Simulation summary

## SnHfSi2O8 (I-4m2), +2% biaxial strain in the (110) plane
GGA-PBEsol results
energy relative to the unstrained structure: 8.228 meV/atom
average in-plane stress (tensile positive): 6.068 GPa

## InSc3YN5 (R3m), +1.2% biaxial strain in the (0001) plane
GGA-PBEsol results
energy relative to the unstrained structure: 4.471 meV/atom
average in-plane stress (tensile positive): 5.052 GPa

## Fe4ScY (F-43m), -0.5% biaxial strain in the (001) plane
SevenNet-l3i5 (machine-learned potential) results
energy relative to the unstrained structure: 0.318 meV/atom
average in-plane stress (tensile positive): -0.681 GPa

## SiGe2N4 (P21/m), +1% biaxial strain in the (010) plane
PET-OMat-S (machine-learned potential) results
energy relative to the unstrained structure: 3.158 meV/atom
average in-plane stress (tensile positive): 4.192 GPa